First-principles data

Task: estimate the GGA-PBEsol result for Ni_{Sn} in cubic Ir-Sn compound IrSn2 (No. 225) (1/16 substitution).
Answer: density of states within about 0.4 eV of the Fermi energy 0.502 states/eV per atom

Task: estimate the r2SCAN meta-GGA result for trigonal zinc gold gallium antimonide (ZnAu11Ga9Sb9) (No. 157).
Answer: density of states within about 0.4 eV of the Fermi energy 0.345 states/eV per atom

Task: estimate the HISS result for tetragonal tantalum selenide (Ta2Se) (No. 129).
Answer: density of states within about 0.4 eV of the Fermi energy 0.487 states/eV per atom

Q: What does GGA-PBEsol give for Ge_{Si} in tetragonal plutonium ruthenium silicide (PuRu2Si2) (No. 139) (1/10 substitution)?
A: The density of states within about 0.4 eV of the Fermi energy is 1.755 states/eV per atom, the electron spin polarization in an energy window around E_F is 69.38 %, the total spin magnetic moment of the cell is 25.44 μ_B and the largest on-site spin moment is 4.843 μ_B.

Q: What does optB88-vdW give for Ca3Ag2Al7 (R-3m)?
A: The density of states within about 0.4 eV of the Fermi energy is 0.393 states/eV per atom.

Task: estimate the GGA-PBEsol result for Ag_{Co} in hexagonal titanium cobalt silicide (TiCoSi) (No. 189) (1/9 substitution).
Answer: density of states within about 0.4 eV of the Fermi energy 0.729 states/eV per atom

Task: estimate the BLYP result for monoclinic Mg-Pt-Ag compound MgPt5Ag2 (No. 12).
Answer: density of states within about 0.4 eV of the Fermi energy 0.645 states/eV per atom

Task: estimate the GGA-PBEsol result for tetragonal europium carbide (EuC2) (No. 139).
Answer: density of states within about 0.4 eV of the Fermi energy 2.279 states/eV per atom, electron spin polarization in an energy window around E_F 94.31 % and largest on-site spin moment 6.486 μ_B

Q: What does optPBE-vdW give for Sr_{Ca} in tetragonal calcium palladium zinc silicide (Ca2PdZn4Si3) (No. 115) (1/8 substitution)?
A: The density of states within about 0.4 eV of the Fermi energy is 0.328 states/eV per atom.

Q: What does AM05 give for monoclinic La-Pd-Pt-Al compound LaPdPt3Al3 (No. 10)?
A: The density of states within about 0.4 eV of the Fermi energy is 0.392 states/eV per atom.

Task: estimate the r²SCAN+rVV10 result for Ni_{Pd} in orthorhombic calcium palladium germanide (Ca5Pd2Ge) (No. 69) (1/8 substitution).
Answer: density of states within about 0.4 eV of the Fermi energy 0.497 states/eV per atom

Q: What does r²SCAN+SOC give for monoclinic Zr3GeSi (No. 12)?
A: The density of states within about 0.4 eV of the Fermi energy is 0.682 states/eV per atom.

Q: What does rev-vdW-DF2 give for Al_{Mg} in tetragonal Mg-W-Rh compound MgWRh6 (No. 123) (1/4 substitution)?
A: The density of states within about 0.4 eV of the Fermi energy is 0.818 states/eV per atom.

Q: What does DFT-LDA give for tetragonal silver nickel selenide (AgNi5Se8) (No. 119)?
A: The density of states within about 0.4 eV of the Fermi energy is 0.657 states/eV per atom.

Q: What does DFT-LDA give for Bi substituting for Sn (site 2 of 3) in Sn3Si8C3 (Cm) (1 in 9)?
A: The density of states within about 0.4 eV of the Fermi energy is 0.204 states/eV per atom.

Q: What does HISS give for a neutral Sc vacancy (15-fold site) in Sc3PtC (Imma) (30-atom cell)?
A: The density of states within about 0.4 eV of the Fermi energy is 0.479 states/eV per atom.